Calculated properties

With HSE06, we obtain for intermetallic NbCo4Ag (F-43m) (remark: doubtful: the run may have ended in a false, metastable or unconverged electronic or spin state) a density of states within about 0.4 eV of the Fermi level of 0.565 states/eV per atom, a spin polarisation near the Fermi level of -46.22 % and a largest spin moment on one atom of 2.006 μB.
With PBEsol, we obtain for a neutral Au-on-La antisite in La2Pt2Au (P4/mbm) (30-atom cell) a density of states within about 0.4 eV of the Fermi level of 0.498 states/eV per atom.